[r2SCAN meta-GGA] AlV2TiC2 [No. 194]: crystallographic density Dx = 4.906 g/cm3, mean distance to the closest neighbouring atom = 2.149 Å, a = 2.948 Å, unit-cell parameter c = 18.05 Å, ⟨dNN⟩ (V site, 3-fold coordination) = 2.002 Å
[r2SCAN meta-GGA] ordered Hg0.25Cd0.75S0.875Se0.125 [No. 156]: crystallographic density Dx = 5.491 g/cm3, mean distance to the closest neighbouring atom = 2.560 Å, a = 4.199 Å, unit-cell parameter c = 27.32 Å, ⟨dNN⟩ (Hg site, 4-fold coordination) = 2.584 Å
[r2SCAN meta-GGA] Ni3Co4Al [P4/mmm]: crystallographic density Dx = 8.305 g/cm3, mean distance to the closest neighbouring atom = 2.428 Å, a = 3.434 Å, unit-cell parameter c = 7.440 Å, ⟨dNN⟩ (Ni site, 8-fold coordination) = 2.472 Å
[r2SCAN meta-GGA] Cd6S3Se2Te [No. 160]: crystallographic density Dx = 5.188 g/cm3, mean distance to the closest neighbouring atom = 2.599 Å, a = 4.302 Å, unit-cell parameter c = 63.28 Å, ⟨dNN⟩ (Cd site, 4-fold coordination) = 2.639 Å
[r2SCAN meta-GGA] InSc2P [No. 166]: crystallographic density Dx = 4.449 g/cm3, mean distance to the closest neighbouring atom = 2.721 Å, a = 3.656 Å, unit-cell parameter c = 22.80 Å, ⟨dNN⟩ (P site, 6-fold coordination) = 2.587 Å
[r2SCAN+D3(BJ)] NbTi2S3Te3 [No. 156]: crystallographic density Dx = 5.433 g/cm3, mean distance to the closest neighbouring atom = 2.590 Å, a = 3.542 Å, unit-cell parameter c = 18.79 Å, ⟨dNN⟩ (Ti site, 6-fold coordination) = 2.592 Å
[DFT (PBEsol)] ordered Li0.5Na0.5BiTe2 [No. 10]: crystallographic density Dx = 6.552 g/cm3, mean distance to the closest neighbouring atom = 3.101 Å, a = 7.623 Å, b lattice parameter = 4.402 Å, unit-cell parameter c = 7.667 Å, conventional unit cell angle β = 109.3 degrees
[r2SCAN meta-GGA] Au3POSe3 [Cm]: crystallographic density Dx = 7.356 g/cm3, mean distance to the closest neighbouring atom = 2.166 Å, a = 9.519 Å, b lattice parameter = 7.638 Å, unit-cell parameter c = 6.691 Å, conventional unit cell angle β = 125.7 degrees